Computed values

gaseous Ta(NEt)I3, name: (ethylimido)triiodotantalum by binary-encounter-Bethe (BEB) theory on Hartree-Fock orbitals with an ωB97M-V threshold (remark: not checked against measurements; Hartree-Fock's electronic state may differ from DFT's) → Maxwellian electron-impact ionization rate coefficient at T_e = 2 eV 1.1e-15 m³/s, Maxwellian electron-impact ionization rate coefficient at T_e = 3 eV 8.1e-15 m³/s, Maxwellian electron-impact ionization rate coefficient at T_e = 5 eV 4.7e-14 m³/s, Maxwellian electron-impact ionization rate coefficient at T_e = 10 eV 2.2e-13 m³/s
trisilylamine adsorbed on α-quartz SiO2(0001) with 9.7 geminal silanols per nm², coverage 0.70 per nm², intact by HSE06-D3//r2SCAN+rVV10 (remark: the same calculation in r2SCAN+rVV10 missed its lab check) → energy of adsorption, negative when adsorption is favorable -0.54 eV
W(100) without adsorbates, one impact of a neutral 25 eV He atom, incident along the normal, on a line that passes 0.70 Å from W at the top and 1.64 Å from W 1.5 Å below the top, slab at 0 K, at the moment of the greatest force on the projectile by r2SCAN+rVV10 on r2SCAN geometries (remark: not checked against measurements; one trajectory, not a mean) → E_pot relative to the resting slab plus the isolated projectile 15.09 eV
gas-phase reaction Co(tmeda)Cl2 → Co(CH3N(CH2)CH2CH2N(CH3)CH3)Cl + HCl, tmeda: tetramethylethylenediamine by rev-vdW-DF2//PBE0-D3(BJ) (remark: not checked against measurements; a ground state's spin is unsure) → enthalpy change for the reaction at 298 K 226.8 kJ/mol
a-InGaZnO4, O atom (bonded to 2 In and 1 Zn; to 2 In, 1 Ga and 1 Zn without the defect; 2.53 Å from the defect) at an O vacancy (charge 0; the missing O was bonded to 1 In, 1 Ga and 2 Zn; nearest metals Ga at 1.7 Å, Zn at 1.8 Å, Zn at 2.3 Å, In at 2.4 Å and Zn at 3.2 Å) by LAK on r2SCAN geometries (remark: such values missed their lab check; a learned potential made the glass) → ¹⁷O quadrupolar coupling constant C_Q 3.30 MHz
gas-phase dissociative ionization e⁻ + Au(CNMe) → Au⁺ + CNMe + 2 e⁻, CNMe: methyl isocyanide by ωB97M-V//ωB97X-D3(BJ) (remark: not checked against measurements; unsure, as CCSD(T) disagrees) → minimum energy thermochemically required for the reaction at 0 K 9.75 eV
amorphous Al2O3 with 7.2 OH/nm², reaction [C6H5S]* + Mo(CO)6 → [C6H5S]Mo(CO)5* + CO at a full inhibitor layer of benzenethiol (bound by PhSH + OH* → C6H5S* + H2O; 2.7 per nm²), 1.11 nm² cell by ωB97M-V//r2SCAN+rVV10 (remark: not checked against measurements; one patch of a glass that a learned potential made; the slab has a lower form) → energy change of reaction from isolated reactants to adsorbed products -0.41 eV, reaction energy from the separated reactants to the separated products -0.15 eV
gas-phase reaction PH2(tBu) + HF → PH(tBu)F + H2 by transition-state theory on ωB97M-V//PBE0-D3(BJ) (remark: not checked against measurements; the barrier from the reactants' complex may be much higher) → common logarithm of the pseudo-unimolecular rate constant in s⁻¹ at 200 °C with the co-reactant at 100 Pa -22.8, common logarithm of the pseudo-unimolecular rate constant in s⁻¹ at 300 °C with the co-reactant at 100 Pa -18.3, common logarithm of the pseudo-unimolecular rate constant in s⁻¹ at 400 °C with the co-reactant at 100 Pa -15.1
Si(110) with a monolayer of F (one on each outermost Si atom), etch step (*Si)(*SiF)SiF2 + HF(g) → (*Si)SiF3 + *SiHF (HF breaking the Si-Si chain bond; once the site has reacted with 1 F2), 1.25 nm² cell by HSE06-D3(BJ)//r2SCAN+rVV10 with a CCSD(T) cluster correction (remark: not checked against measurements) → adsorption energy ΔE_ads of the unreacted species (more negative = more strongly bound) -0.23 eV, E(product) − E(separated reactants) -1.13 eV
amorphous Si3N4 with 4.3 NH2 and 4.3 NH per nm², reaction [C6H5S]* + MoO2Cl2 → Cl* + [C6H5S]MoO2Cl at a full inhibitor layer of benzenethiol (bound by PhSH + NH2* → C6H5S* + NH3; 3.4 per nm²), less one molecule per cell,, 1.16 nm² cell by r2SCAN+rVV10 (remark: one patch of a glass that a learned potential made; the slab has a lower form) → interatomic distance between the reacting molybdenum and sulfur atoms at the transition state 2.57 angstrom, interatomic distance between the reacting chlorine and silicon atoms at the transition state 2.81 angstrom, interatomic distance between the reacting molybdenum and chlorine atoms at the transition state 2.72 angstrom, interatomic distance between the reacting sulfur and silicon atoms at the transition state 2.76 angstrom
polar Pca2₁ ZrO2 containing Tm on 18.8% of cation sites together with compensating O-site vacancies on 4.69% of O sites, stress-free, one quasi-random Zr26Tm6O61 cell, single domain, axis 1 the long one and 3 along the polarization as counted from fluorite by r2SCAN+rVV10 (remark: the polar phase is strongly distorted) → clamped-ion elastic stiffness constant c33 423 GPa
β1-Cu3Al (space group Fm-3m) by RPBE (remark: the lattice has imaginary phonons at 295 K in one or more functionals) → a 5.9156 angstrom [measured: a = 5.84 Å (DO_3)]
[Co(CH3O3S)(H2O)5]⁺ in aqueous solution, octahedral, quartet, ligand bound by 1 sulfuryl O; ligand, in any protonation state: methanesulfonate by B3LYP-D4/C-PCM with no outer waters → bond length from Co to the ligand's sulfuryl O 2.118 Å, minimum Co–O(H2O) bond distance 2.117 angstrom, longest Co–O(aqua) distance 2.128 angstrom
amorphous Si2N2O slab bearing NH2 (1.7 nm⁻²), OH (3.4 nm⁻²) and NH (3.4 nm⁻²), reaction N-H* + HfCl4 → N-HfCl3* + HCl, 1.18 nm² cell, gas at 10 Pa by transition-state theory on ωB97M-V//r2SCAN+rVV10 (remark: r2SCAN+rVV10 missed its lab check on sticking probabilities; a lower path may exist; includes a surface proton's move; its edge-sharing tetrahedra may be unusually reactive; one patch of a glass that a learned potential made; the slab has a lower form; with estimated vibrations) → log10 of the surface reaction rate constant relative to the adsorbed state, k in s⁻¹, T = 250 °C -3.4
SiHMe3 adsorbed on 4H-SiC(0001), with one OH on each top Si atom, coverage 1.02 per nm², intact by HSE06-D3//r2SCAN+rVV10 (remark: not checked against measurements; an idealized termination) → energy of adsorption, negative when adsorption is favorable -0.39 eV
gas-phase reaction Cu(NMe2) → Cu + NMe2 by PBE0-D3(BJ) → d_reactant(Cu-N), leaving ligand 1.811 angstrom, total Wiberg-Mayer bond index to the leaving ligand 0.78, relaxed force constant (1/compliance constant) of the scissile bond 249 N/m, Bader charge of the leaving ligand in the reactant -0.42 e, electronic dissociation energy to frozen fragments 176 kJ/mol
elementary step *SiCl2I2 → *SiClI2 + *Cl on the Si/Ti-terminated (131) facet of TiSi2 (C54 structure, a < b < c) by harmonic transition-state theory on r2SCAN+rVV10//rev-vdW-DF2 (remark: the same calculation in rev-vdW-DF2 missed its lab check on barriers; an adsorbate has partly split; it probably has a faster way to split) → base-10 logarithm of the forward reaction rate constant in s⁻¹ at 200 °C 12.4, base-10 logarithm of the forward reaction rate constant in s⁻¹ at 300 °C 12.4, base-10 logarithm of the forward reaction rate constant in s⁻¹ at 400 °C 12.5
TiO2 (anatase, 12 f.u.) with 1 of the Ti sites occupied by Sr and 1 of the O sites vacant, lowest arrangement found, stress-free, space group P1, the ideal anatase cell's axes a ≤ b, single domain at 0 K and fixed strain by DFT (PBEsol) (remark: the same calculation in r2SCAN+rVV10 missed its lab check; the anatase cell is partly reconstructed) → orientationally averaged static dielectric constant 37.2, static k-value in the a direction 38.7, b-axis static k value 44.9, static dielectric constant along c 27.9
SiF3I adsorbed on the Si-terminated (10-11) surface of hexagonal MoSi2 by r2SCAN+rVV10//rev-vdW-DF2 (remark: the same calculation in rev-vdW-DF2 missed its lab check on binding energies) → ΔG_ads (harmonic approximation, 200 °C, 10 Pa) 0.85 eV, ΔG_ads (harmonic approximation, 300 °C, 10 Pa) 1.09 eV, ΔG_ads (harmonic approximation, 400 °C, 10 Pa) 1.32 eV
tBuCOOH adsorbed on amorphous HfO2 with 6.7 OH per nm², coverage 0.84 per nm², intact by r2SCAN+rVV10 (remark: one small patch, and a learned potential made the glass; at best metastable, as a reacted form is lower in r2SCAN+rVV10) → shortest interfacial O-Hf bond, adsorbate O to substrate Hf 2.28 angstrom, H-bond distance (shortest), adsorbate O-H donor, H···O acceptor 1.51 angstrom, largest change in O-H bond length on adsorption 0.068 angstrom, largest change in C-O bond length on adsorption -0.055 angstrom
Yb-substituted wurtzite AlN (25% cation-site substitution), stress-free, one quasi-random Al36Yb12N48 cell by hybrid DFT (HSE06) (remark: this method missed its lab check; 4f levels left out) → calculated energy band gap (counting any defect levels) 4.4 eV
interstitial H in amorphous In-Zn oxide (In:Zn = 1:1), mean over samples by DD-PBE0 (remark: a learned potential made the glass; not checked against measurements; some of its traps are shallow in r2SCAN, and may ionise in a larger cell) → defect level +1/-1 below E_C (positive = below the CBM), with each charge state at its minimum-energy site -0.48 eV
wurtzite Al0.67Sc0.33N carrying Hf on the cation sublattice at 4.17% site occupancy and C on the anion sublattice at 4.17% site occupancy, stress-free, one quasi-random Al30Sc16Hf2C2N46 cell by r2SCAN+rVV10 → average effective coordination number of Al 4.0, mean bond length around Al 1.915 angstrom, average effective coordination number of Sc 4.0, mean bond length around Sc 2.085 angstrom, average effective coordination number of Hf 4.3, mean bond length around Hf 2.092 angstrom
conversion of the ring species cyclo[C(CH3)CH2CH2CHCHCH]* to cyclo[C(CH3)CH2CHCHCHCH]* with release of H* onto Mo(110) by harmonic transition-state theory on r2SCAN+rVV10//rev-vdW-DF2 (remark: the same calculation in rev-vdW-DF2 missed its lab check on barriers) → base-10 logarithm of the forward reaction rate constant in s⁻¹ at 200 °C 11.1, base-10 logarithm of the forward reaction rate constant in s⁻¹ at 300 °C 11.5, base-10 logarithm of the forward reaction rate constant in s⁻¹ at 400 °C 11.8, lg(k_rev/s⁻¹) at 300 °C, site-normalised, unit coverages 4.4, reactive sticking coefficient at 300 °C (log10) 0.0